LiNi2O(PO4) (Cc)
functional: r²SCAN+U
formation enthalpy: -1.91 eV/atom

cubic AsCsRa (No. 216)
functional: r2SCAN
formation enthalpy: -0.78 eV/atom

orthorhombic BCuSSe (No. 24)
functional: r2SCAN
formation enthalpy: -0.31 eV/atom

orthorhombic Swarts reagent (SbF3) (No. 40)
functional: r2SCAN
formation enthalpy: -2.48 eV/atom
lab value: formation enthalpy -915.5 kJ/mol (orthorhombic, 298 K)